Computed values

Q: What does r2SCAN give for lithium aluminum selenide (Pna2_1)?
A: The atomic volume is 23.3 A^3/atom.

Task: estimate the r2SCAN result for the (11-22) face of Nb2PdAl3 (P6_3/mmc).
Answer: specific surface energy 2.32 J m⁻²

Task: estimate the HSE06 result for Mg3SeS2 (Immm).
Answer: calculated direct band gap 3.24 eV

Q: What does r2SCAN give for SmPdGa (Pnma)?
A: The formation energy per atom is -0.92 eV/atom.